{"formula": "Mo2Si", "sg": "I4/mcm", "xc": "r2SCAN-L", "heat of formation [eV atom⁻¹]": -0.3}
{"formula": "Rb₂ZnSiTe₄", "sg": "I4̄2m", "xc": "hybrid DFT (HSE06)", "mass per unit volume [g/cc]": 4.625, "⟨dNN⟩ [angstrom]": 2.803, "unit-cell edge length a [angstrom]": 8.888, "unit-cell parameter c [angstrom]": 7.043, "⟨d⟩ from the Si site to its 4 NNs [angstrom]": 2.533}
{"formula": "arsenic", "sg": "P3̄m1", "xc": "HSE06+D3(BJ)", "D(E) averaged from about 0.4 eV below to about 0.4 eV above EF [states/eV per atom]": 0.125, "maximum zone-centre vibrational frequency of the computational cell [1/cm]": 308.4}
{"formula": "PtRh₄Au₄", "sg": "I4/mmm", "xc": "PET-OMat-S (machine-learned potential)", "C44 [GPa]": 64.03, "maximum zone-centre vibrational frequency of the computational cell [1/cm]": 177.3, "ΔE_mix vs. I4/mmm Pt₅Au₄ and I4/mmm Rh₅Au₄ [meV atom⁻¹]": -1.548, "ν_VRH": 0.365, "aggregate compressional wave velocity VP [km s⁻¹]": 3.884, "polycrystalline shear wave velocity [km s⁻¹]": 1.791}
{"formula": "Mg₄SSe₃", "sg": "Pm3̄m", "case": "under an applied pressure of 9 GPa", "xc": "DFT-LDA", "calculated electronic band gap [eV]": 2.0}
{"formula": "ScZn₃AlO₆", "sg": "R3m", "xc": "DD-r2SCANH", "calculated Eg^dir [eV]": 5.079}
{"formula": "KNaCu₂TeSe", "sg": "C2/m", "xc": "PET-OMAD-S+D3(BJ) (machine-learned potential)", "atomic volume [Å³ per atom]": 22}
{"formula": "In5P3As2", "sg": "I-4m2", "xc": "PET-OMat-S (machine-learned potential)", "atomic volume [Å³ per atom]": 28}
{"formula": "Ag₂Zn₂In₂TeSe₅", "sg": "P1", "xc": "hybrid DFT (HSE06)", "atomic volume [Å³ per atom]": 27}
{"formula": "CdHgTe₂", "sg": "Pmn2₁", "xc": "DFT (r2SCAN)", "maximum zone-centre vibrational frequency of the computational cell [1/cm]": 148.7, "ΔE_mix vs. P42/mnm CdTe and P42/mnm HgTe [meV atom⁻¹]": 4.125}
{"formula": "In4SeS3", "sg": "Cm", "case": "+0.5% biaxial strain in the (100) plane", "xc": "r2SCAN+D3(BJ)", "calculated Eg^dir [eV]": 0.988}
{"formula": "ZnSiN2", "sg": "R3m", "xc": "PET-MAD-S 1.6 (machine-learned potential)", "modulus of rigidity (Hill average) [GPa]": 99.22, "polycrystalline Young's modulus (Hill) [GPa]": 252.7, "C11 [GPa]": 348.7, "C12 [GPa]": 113.4, "C13 [GPa]": 95.03, "C33 [GPa]": 368.7}
{"formula": "KNbS₂", "sg": "P6̄m2", "xc": "PET-MAD-S 1.6 (machine-learned potential)", "C44 [GPa]": 40.69, "ν_VRH": 0.239, "aggregate compressional wave velocity VP [km s⁻¹]": 5.830, "polycrystalline shear wave velocity [km s⁻¹]": 3.413, "Debye temperature from elastic constants [K]": 414.1}
{"formula": "FeTaO4", "sg": "I-4m2", "case": "-2.4% biaxial strain in the (001) plane", "xc": "DFT (PBEsol)", "net magnetization [μB/atom]": 0.0}
{"formula": "WCu5", "sg": "P-62m", "case": "on the lattice of WRu5", "xc": "r2SCAN+SOC", "D(E) averaged from about 0.2 eV below to about 0.2 eV above EF [states/eV per atom]": 0.410}
{"formula": "W2TiAl", "sg": "P42/mmc", "xc": "SCAN", "D(E) averaged from about 0.2 eV below to about 0.2 eV above EF [states/eV per atom]": 1.023}